Calculated properties

- cubic calcium cadmium oxide (Ca<sub>3</sub>CdO) (Pm-3m, #221): PBEsol volume 22.5 A^3/atom
- Pt4Al5Ge (Cmmm): PET-OMAD-S (machine-learned potential) volume 15.1 A^3/atom